First-principles data

At the DFT (PBEsol) level, Cs2Na2OI2 [I4/mmm] shows a theoretical band-gap energy of 1.7 eV.
According to hybrid DFT (HSE06), CoSbS4 [C2/m, no. 12] has a theoretical band-gap energy of 0.7 eV.